Computed values

V_O + H + F complex near the a-Al₂O₃/a-SiO₂ interface, at a depth of 1.2 Å in amorphous Al₂O₃ from interface 1
functional: r2SCAN meta-GGA
remark: one site in one model; includes a wider rearrangement of the stack; the same calculation in HSE06 missed its lab check
trap energy ET − EV for the +2/0 transition, with respect to the a-Al₂O₃ valence band: 1.73 eV